DD-RSH-CAM gives Ag$_2$WS$_4$ (I$\bar{4}$2m) (+2% uniaxial deformation along [100]) a calculated band gap of 2.52 eV.